First-principles data

The recoil ejection of ZrF from the surface of surface-fluorinated monoclinic ZrO2(-111) (F areal density 18.0 nm⁻²) (outward normal recoil direction for the entire ZrF unit, held by 3 Zr-O and 4 Zr-F bonds to the surface, Zr 1.80 Å below the uppermost atom, 1.33 nm² slab at 0 K) was studied in HSE06 on r2SCAN geometries (remark: not checked against measurements), where its rigid separation energy of neutral ZrF from the surface (no atoms relaxed) equals 19.88 eV.
Within RPBE on r2SCAN geometries, the recoil ejection of HfBr from the surface of hydroxylated monoclinic HfO2(001), with 7.6 bridging OH per nm², then modified (OH replaced by Br: 3.8 per nm²) (kick along the outward normal to the entire HfBr group with the ligands it shares with neighbours, 5 Hf–O and 1 Br–Hf surface bonds, Hf 2.60 Å beneath the top atom, cell area 1.06 nm², 0 K) (remark: not checked against measurements) is found to have a rigid separation energy of neutral HfBr from the surface (no atoms relaxed) of 18.53 eV.
Within RPBE on r2SCAN geometries, the recoil ejection of N from the surface of bare TiN(111), ending in Ti (momentum imparted along the outward normal to N lying 1.14 Å below the uppermost atom and held to the surface by 6 N-Ti bonds, 0.93 nm² surface cell at 0 K) (remark: not checked against measurements) is found to have an E_removal (neutral N to infinite separation, unrelaxed) of 8.11 eV.
Within PBEsol on r2SCAN geometries, the recoil ejection of AlF from the surface of initially clean Al(110) with 2.2 F atoms added per nm² (recoil group: whole AlF, direction: outward normal, Al-Al bonds to surface: 7, depth of group's Al below highest atom: 1.67 Å, cell: 0.90 nm², temperature: 0 K) (remark: the same calculation in r2SCAN missed its lab check on differences between elements' cohesive energies) is found to have a rigid separation energy of neutral AlF from the surface (no atoms relaxed) of 2.31 eV.
Within HSE06 on r2SCAN geometries, the recoil ejection of SiCl from the surface of hydrogen-terminated Si0.5Ge0.5 (100)-(2×1) with singly capped dimer atoms, modified by adding 0.8 × 10¹⁴ cm⁻² of HCl (outward normal recoil of the whole SiCl group, 1 Si-Si and 2 Si-Ge bonds to the surface, Si 1.93 Å below the highest atom, 1.22 nm² cell at 0 K) (remark: not checked against measurements) is found to have a rigid separation energy of neutral SiCl from the surface (no atoms relaxed) of 6.11 eV.
Within HSE06 on r2SCAN geometries, the recoil ejection of N from the surface of GaN(0001) with 0.75 ML Cl (three per four top-layer Ga atoms) (momentum imparted along the outward normal to N lying 2.76 Å below the uppermost atom and held to the surface by 4 N-Ga bonds, 1.05 nm² surface cell at 0 K) (remark: not checked against measurements) is found to have an E_removal (neutral N to infinite separation, unrelaxed) of 8.71 eV.
The recoil ejection of GeF from the surface of initially clean Ge(100)-p(2×2) (asymmetric dimers) with 4.7 F/nm² added (recoil group: whole GeF, direction: outward normal, Ge-Ge bonds to surface: 3, depth of group's Ge below highest atom: 1.64 Å, cell: 1.28 nm², temperature: 0 K) was studied in RPBE on r2SCAN geometries (remark: the same calculation in r2SCAN missed its lab check on differences between elements' cohesive energies), where its rigid separation energy of neutral GeF from the surface (no atoms relaxed) equals 3.75 eV.
Within r2SCAN+rVV10 on r2SCAN geometries, the recoil ejection of S from the surface of initially clean Mo(110) with 10.7 S atoms added per nm² (outermost surface S, 3-fold coordinated to Mo, kicked straight out along the normal, lateral cell area 0.84 nm², 0 K) (remark: the same calculation in r2SCAN missed its lab check on differences between elements' cohesive energies) is found to have an E_removal (neutral S to infinite separation, unrelaxed) of 5.47 eV.
The recoil ejection of Si(OH) from the surface of amorphous SiO2 with 1.4 free OH groups per nm² (whole Si(OH) group kicked along the outward surface normal, 3 Si–O bonds to the surface, group's Si atom 1.05 Å below the topmost atom, 1.45 nm² cell, 0 K) was studied in r²SCAN (remark: not checked against measurements; a learned potential made the glass), where its rigid separation energy of neutral Si(OH) from the surface (no atoms relaxed) equals 15.08 eV.
Within HSE06 on r2SCAN geometries, the recoil ejection of SF2 from the surface of monolayer of MoS2, then modified (added F: 1.4 per nm²) (kick along the outward normal to the group SF2 as a whole, which has 3 S-Mo bonds to the surface and whose S lies 1.35 Å below the highest atom, 1.40 nm² cell at 0 K) (remark: not checked against measurements) is found to have a rigid separation energy of neutral SF2 from the surface (no atoms relaxed) of 2.60 eV.
Within RPBE on r2SCAN geometries, the recoil ejection of N from the surface of β-Si3N4 (0001) face with 6.0 Cl/nm² plus 6.0 NH/nm² (momentum imparted along the outward normal to N lying 1.73 Å below the uppermost atom and held to the surface by 3 N-Si bonds, 1.50 nm² surface cell at 0 K) (remark: not checked against measurements) is found to have an E_removal (neutral N to infinite separation, unrelaxed) of 10.20 eV.
The recoil ejection of Br from the surface of initially clean Si(100)-p(2×2) (asymmetric dimers) with 5.1 Br/nm² added (outward normal impulse on an outermost bromine atom bound to 1 surface silicon atom, 1.18 nm² simulation cell at 0 K) was studied in HSE06 on r2SCAN geometries (remark: the same calculation in r2SCAN missed its lab check on differences between elements' cohesive energies), where its E_removal (neutral Br to infinite separation, unrelaxed) equals 3.50 eV.
The recoil ejection of H from the surface of a-Si2N2O (NH2: 1.7 nm⁻², OH: 3.4 nm⁻², NH: 3.4 nm⁻²) (outward normal impulse on an outermost hydrogen atom bound to 1 surface nitrogen atom, 1.18 nm² simulation cell at 0 K) was studied in PBEsol on r2SCAN geometries (remark: not checked against measurements; a learned potential made the glass), where its E_removal (neutral H to infinite separation, unrelaxed) equals 5.35 eV.
Within PBEsol on r2SCAN geometries, the recoil ejection of O from the surface of initially clean Ru(10-10) with 4.4 O atoms added per nm² (outermost surface O, 3-fold coordinated to Ru, kicked straight out along the normal, lateral cell area 0.92 nm², 0 K) (remark: the same calculation in r2SCAN missed its lab check on differences between elements' cohesive energies) is found to have an E_removal (neutral O to infinite separation, unrelaxed) of 6.67 eV.
The recoil ejection of O from the surface of rearranged form of fluorinated wurtzite ZnO(10-10), with F (kick 50° from the outward normal at a random open azimuth to the O atom with 3 O-Zn bonds to the surface, 1.73 Å below the highest atom, 1.34 nm² cell at 0 K) was studied in RPBE on r2SCAN geometries (remark: not checked against measurements), where its E_removal (neutral O to infinite separation, unrelaxed) equals 5.89 eV.
Within r2SCAN+rVV10 on r2SCAN geometries, the recoil ejection of V from the surface of bare VN(100) (kick along the outward normal to the V atom, which has 5 V-N bonds to the surface and lies 0.33 Å below the highest atom, 0.67 nm² cell at 0 K) (remark: not checked against measurements; r2SCAN probably overstates the slab's magnetism; the free atom's calculated spin isn't the real one's) is found to have an E_removal (neutral V to infinite separation, unrelaxed) of 8.34 eV.